Computed values

- Ag2LiPSe4 [No. 82]: DFT-r2SCAN formation energy -0.40 eV per atom